Simulation summary

formula & symmetry & system & theory & remark & direction-averaged hole mass m$_h$ (harmonic mean) [mₑ] & measured \\
\hline
Sn3ZnO4 & R3m & - & DFT (LDA) & doubtful: the k-points may have missed a band edge, or a crossing of bands & 1.329 & - \\
Rb$_2$LiBiCl$_6$ & P4/mmm & at the lattice parameters of Cs$_2$LiBiCl$_6$ & PBEsol+D3(BJ) & - & 1.964 & - \\
ScPb$_2$SbO$_6$ & Fm$\bar{3}$m & - & DFT (PBE) & doubtful & 0.869 & - \\
trigonal Se & P3221 & +2.4% biaxial strain in the (0001) plane & PBEsol+D3(BJ) & - & 0.265 & unstrained Se (trigonal, P3121): hole mass 1.4 m_e (density-of-states) \\